Calculated properties

Ba4Si2Te7S (space group Pm) | SCAN (remark: doubtful: it includes the strain energy of another functional's geometry) | mixing energy relative to Ba2SiS4 and Ba2SiTe4 in the Ama2 structure -20.31 meV per atom